We ran DFT (PBEsol) on InCdBiBr2Cl4 [C2] and found that its electron effective mass is 0.94 m_e.
When KCl2F [P4/mmm] is calculated with DFT (r2SCAN), the electron effective mass is 0.56 m_e.
When HfSi2Ge3N8 [C2/m] is calculated with DFT (r2SCAN), the electron effective mass is 0.27 m_e.
We ran r2SCAN+rVV10 on Lu2OSeF2 [R-3m] and found that its electron effective mass is 1.14 m_e.
We ran DFT (PBEsol) on BaSr2Pb3Se5S [P1] and found that its electron effective mass is 0.22 m_e.
When BaSrMo2O8 [I-4m2] is calculated with WC, the electron effective mass is 1.16 m_e.
When Ga4NSbPAs [I-4] is calculated with TASK, the electron effective mass is 0.09 m_e.
We ran DFT (PBEsol) on AgZnSO4F [C2/c] and found that its electron effective mass is 0.44 m_e.
We ran HISS+SOC on Rb2TlI3 [Immm] and found that its electron effective mass is 0.64 m_e.
When Ca4AsSeSCl [I-4m2] is calculated with WC (remark: doubtful), the electron effective mass is 0.40 m_e.
When CsRbSnBrCl3I2 [C2] is calculated with TASK, the electron effective mass is 0.77 m_e.
We ran r2SCAN+D3(BJ) on ZrSn2S2Se4 [P3m1] and found that its electron effective mass is 0.49 m_e.
When Ba2ZrPtO6 [Fm-3m] is calculated with DFT-LDA (remark: doubtful), the electron effective mass is 0.42 m_e.
We ran r2SCAN+rVV10 on GeAlGaO4 [Cc] (remark: doubtful) and found that its electron effective mass is 1.19 m_e.
We ran DFT (r2SCAN) on Mg2ZnCd2S2Te3 [Cm] and found that its electron effective mass is 0.17 m_e.
We ran EV93 on MgBe4SSe4 [I-4m2] and found that its electron effective mass is 0.43 m_e.